{"compound": "Ca2Ir4ZnAs3", "space_group": "No. 115", "method": "r2SCAN", "colour CIELAB (L*)": 78, "colour CIELAB (a*)": 0.00, "colour CIELAB (b*)": 7, "colour CIELAB (C*)": 7}
{"compound": "MgPd3Au3", "space_group": "P63/m", "method": "r2SCAN", "colour CIELAB (L*)": 82, "colour CIELAB (a*)": 1, "colour CIELAB (b*)": 5, "colour CIELAB (C*)": 5}
{"compound": "Sr6Zn5Al", "space_group": "No. 65", "method": "r2SCAN", "colour CIELAB (L*)": 83, "colour CIELAB (a*)": -1, "colour CIELAB (b*)": -1, "colour CIELAB (C*)": 1}
{"compound": "Y3Ru2Zn4", "space_group": "No. 12", "method": "r2SCAN", "colour CIELAB (L*)": 80, "colour CIELAB (a*)": 0.00, "colour CIELAB (b*)": 1, "colour CIELAB (C*)": 1}